Calculations on a t-Hf0.5Zr0.5O2 (100) slab in vacuum (P42/nmc, 8 cation layers) (indices based on a 3.6 × 3.6 × 5.2 Å unit cell, alternating Hf/Zr layers, 1 NH substituted for O per 37 Å² on each side) with r2SCAN+rVV10 (remark: the same calculation in HSE06 missed its lab check; it may have no barrier to the lower form; sensitive to the arrangement of H; only metastable; the k-mesh can miss a band edge) yield an ionisation energy I from bulk Ev (mean of top and bottom faces) of 6.58 eV.

With rev-vdW-DF2, we obtain for Co(CH2CHCH2)(CO)3 adsorbed on the N(CH3)2-precovered Si-terminated CoSi2(111) surface (2.7 N(CH3)2/nm²) (periodic surface cell of 1.49 square nanometres) a net charge of the adsorbed species by Bader analysis of -0.08 e, a ΔΦ (after minus before adsorption) of 0.27 eV and a harmonic ν_max of the adsorbate of 3128 cm-1.

With DFT-r2SCAN, we obtain for an O vacancy near the interface of amorphous Al2O3 on ZnO(11-20) (2.1 Å into the amorphous Al2O3 from interface 1, at a site bonded to 3 Al, Fermi level at the VBM of ZnO, against O2 molecules) (remark: one site in one model; not converged with the cell's size; a lower structure may be missing; not checked against measurements) a formation energy for a defect charge of +2 of 0.67 eV.

With r2SCAN with a full core hole, we obtain for an O atom (neighbours Zn at 1.92 Å (which has 4 O), In at 2.16 Å (6 O), In at 2.26 Å (5 O), In at 2.28 Å (6 O)) in amorphous indium zinc oxide with an atomic In:Zn ratio of 1:1 (quenched, defect-free, sample ID 7, 1 eV broadening applied, energy calibrant: measured ZnO peak) (remark: such values missed their lab check; a learned potential made the glass) a X-ray absorption onset E_onset at the O K edge (0.25 Mb criterion) of 531.70 eV, an intensity-weighted mean energy of the O K-edge absorption (528–548 eV) of 538.41 eV, an O K-edge NEXAFS peak position (1st of 3) of 533.6 eV, an O K-edge XAS peak position (peak 2 of 3) of 539.9 eV and an O K-edge XAS peak energy E_peak (3rd of 3) of 544.9 eV.

Calculations on Al on Zr's site next to Y on Zr's site in monoclinic ZrO2 [P21/c] (charge -1, spin 1/2, about C1 symmetry, nucleus: Zr with 7 O at 2.03 to 2.33 Å, 3.72 Å from the atom with the most spin) with PBEsol on HSE06 geometries (remark: this charge is never the stable one) yield a CQ(⁹¹Zr) of -28.2 MHz and a net spin within the atom's Voronoi cell of 0.001 electrons.

With DFT-r2SCAN, we obtain for a near-interface C dangling bond with three Si neighbours in SiO2 on the polar 4H-SiC surfaces (0.8 Å into the 4H-SiC from interface 2, the C face, (000-1), of 4H-SiC against SiO2, total charge 0, reaction: C-H → bare C + H on a nearby anion) (remark: one path at one site in one model; the same calculation in HSE06 missed its lab check) an energy barrier from the initial state to the transition state of 2.63 eV.

Calculations on the reaction IrCl(CO)3* → IrCl(CO)2* + CO* on Si-terminated IrSi(011) (axes b < a < c) precovered with 7.6 Si per nm² (periodic surface cell of 1.57 square nanometres) with rev-vdW-DF2 (remark: this method missed its lab check on clean surfaces' barriers; only an estimate, as no saddle converged) yield a transition-state level on the energy profile, with the gas-phase reactant as zero of -2.25 eV and a coverage-induced shift of the transition-state energy from its clean-surface value, both relative to the gas phase of 0.66 eV.

With r2SCAN+rVV10, we obtain for a bilayer of WSSe (Se-W-S from the bottom) on WSSe (S-W-Se from the bottom) with its upper layer shifted 1/6 of the cell's long diagonal from AbA AbA stacking (under a vertical pressure of 4 GPa, sites lettered from the bottom, anions in capitals, AbA BcB is at 1/3) (remark: not checked against measurements) a relative enthalpy ΔH with respect to AbA BcB stacking of 106.49 meV per unit cell, a distance from the top atomic plane of the lower layer to the bottom atomic plane of the upper layer of 3.265 Å and a Δφ (electrostatic potential in vacuum, above minus below) of -14.9 mV.

With DFT-r2SCAN, we obtain for an O atom (bonded to 2 In and 1 Zn; to 3 In and 1 Zn without the defect; 1.78 Å from the defect) at interstitial H (charge +1; as a hydroxyl; nearest metals Zn at 2.5 Å, In at 2.7 Å, Zn at 2.7 Å, In at 2.8 Å and In at 3.5 Å) in amorphous In-Ga-Zn oxide (In:Ga:Zn = 2:1:2) (remark: such values missed their lab check; a learned potential made the glass; includes a lasting rearrangement of the glass) a C_Q(¹⁷O) of -3.40 MHz and an electric-field-gradient (EFG) asymmetry η of 0.88.

With DFT-HSE06, we obtain for Li on Ga's site next to Ti on Ga's site in beta-Ga2O3 [C2/m] (charge +2, spin 3/2, on the Ga site with 4 O at a mean 1.84 Å and the Ga site with 6 O at a mean 2.00 Å, about Cs symmetry, nucleus: Ga with 6 O at 1.93 to 2.06 Å, 4.4 Å from the atom with the most spin, mean of 2 alike) (remark: the ground state is unsure) a net spin within the atom's Voronoi cell of -0.006 electrons, a s-projected spin magnetization within the atom's PAW sphere of -0.003 electrons and a PAW-sphere p spin population of the atom of -0.006 electrons.

Calculations on initially bare ZrN(100), after adsorbing 9.5 Cl per nm² (0.84 nm² cell) with r2SCAN+rVV10 (remark: from a provisional projection) yield a mean ICOHP per Cl–Zr bond, added Cl with 1 Zr neighbours of -5.73 eV and a mean ICOBI per Cl–Zr bond, added Cl with 1 Zr neighbours of 1.03.

Calculations on the band of the Si-O stretch of O bonded to three Ru and Si (mixed with the symmetric Ru-O stretch of O bonded to three Ru and Si; one mode per cell) at the reacting site after the step SiMe3(NMe2) → SiMe3* + NMe2* on Ru(0001), with a quarter layer of O in hcp hollows (2×2) (slab model with a cell area of 1.0 nm²) with rev-vdW-DF2 (remark: such values missed their lab check in r2SCAN+rVV10; the product may have lower forms) yield a harmonic vibrational frequency of 780 cm-1.

Calculations on h-BN-like bulk Al0.75Sc0.25N (layers kept flat) with 2.08% cation-site Be and 2.08% anion-site O substitution (zero stress, one Al35Sc12BeN47O special quasirandom structure (SQS)) with DFT (LDA) (remark: not checked against measurements) yield an a-axis lattice constant of 3.368 Å and a c-axis lattice parameter of 4.203 Å.

With r2SCAN on HSE06 geometries, we obtain for an Ir atom occupying a Si lattice site (Ir(Si)) in beta-Si3N4 (charge -1, spin 1, about Cs symmetry, nucleus: N with 2 Si at 1.66 to 1.67 Å and 1 Ir at 1.94 Å, 1.94 Å from the atom with the most spin) (remark: the ground state is unsure) an e²Qq/h (¹⁴N) of -1.58 MHz and a net spin within the atom's Voronoi cell of 0.216 electrons.

With LAK on r2SCAN geometries, we obtain for Zn-doped Si3Ge (P-4m2, 2.08% of Si sites substituted, 7.5×10²⁰ cm⁻³) (ordered alloy, periodic neutral dopants, site beside 2 Si and 2 Ge, undoped r2SCAN lattice, site symmetry mm2, no SOC) (remark: not checked against measurements; another form is close in energy, and other methods may prefer it; its carriers are neither clearly free nor bound; the valence band edge is ill-defined) a computed mean energy of the minority-spin in-gap impurity band above the valence band maximum of 0.17 eV, a computed minority-spin in-gap impurity band minimum (energy above the VBM) of 0.03 eV, a computed energy above Ev of the top of the minority-spin impurity band in the band gap of 0.42 eV, an in-gap impurity band (IB) occupancy for minority spin of 2 %, a Zn-projected weight of the in-gap impurity band (minority spin) of 13 % and a contribution from the neighbours of Zn to the impurity band in the band gap (minority spin) of 32 %.

Calculations on an O atom (neighbours Zn at 1.87 Å (which has 4 O), Ga at 1.91 Å (3 O), Zn at 2.00 Å (4 O), Zn at 2.14 Å (5 O); 2.58 Å from the defect) at an O vacancy holding one H (charge -1; as H on metal; the missing O was bonded to 1 Ga and 3 Zn; nearest metals Zn at 1.7 Å, Ga at 1.9 Å, Zn at 1.9 Å, Zn at 2.0 Å and Zn at 3.5 Å) in amorphous gallium zinc oxide with an atomic Ga:Zn ratio of 1:2 with HSE06 on r2SCAN geometries (remark: such values missed their lab check; a learned potential made the glass; it may ionize in a larger cell; metals trap two of the electrons, and in HSE06 such forms are almost never as stable as charge +1) yield a C_Q(¹⁷O) of -3.26 MHz and an electric-field-gradient (EFG) asymmetry η of 0.78.